At the r2SCAN+rVV10 level, an N atom (in a molecule with no bond to the surface; bonded to H, N and C; donating an H bond to O) of intact adsorbed benzotriazole on silanol-terminated SiO2 (α-cristobalite, (101) face) with 4.9 single ≡Si–OH sites per nm² (surface coverage 0.61 nm⁻²) shows a d(N–H) of 1.03 Å, a r(N-N) of 1.33 Å, a d(N–C) of 1.36 Å, a H···O distance of the donated hydrogen bond of 1.76 Å and a z coordinate relative to the highest non-hydrogen atom of the slab without adsorbate of 1.4 Å.
At the r2SCAN+rVV10 level, a surface N atom (bonded to 2 H and Si, and to Ti of the adsorbate; donating an H bond to N; 0.1 Å above the adsorbate-free surface's top heavy atom) beside intact adsorbed Ti(OiPr)4 on β-Si3N4(0001) slab terminated by 6.0 NH2 and 6.0 NH per square nanometer of surface (surface coverage 0.67 nm⁻²) shows a d(N–H) of 1.02 Å, a d(N–Si) of 1.77 Å, a nitrogen–titanium bond distance to the adsorbate of 2.39 Å and a H···N distance of the donated hydrogen bond of 2.17 Å.